Calculations on Nb/N co-substituted polar orthorhombic HfO2, Nb at 12.5% of the cation sublattice and N at 6.25% of the anion sublattice (stress-free, one quasi-random Hf28Nb4O60N4 cell) with r²SCAN+rVV10 yield a mean BEC of Nb of 5.99 e, a mean BEC of Hf of 5.28 e, a mean BEC of O of -2.65 e and a mean BEC of N of -3.13 e.

Calculations on the P21/c monoclinic phase of ZrO2 with Ba dopants on 3.12% of cation sites and Nb co-dopants on 6.25% (stress-free, one quasi-random Zr29Nb2BaO64 cell) with r²SCAN+rVV10 yield a mean BEC of Nb of 6.28 e, a mean BEC of Zr of 5.34 e, a mean BEC of Ba of 2.88 e and a mean BEC of O of -2.66 e.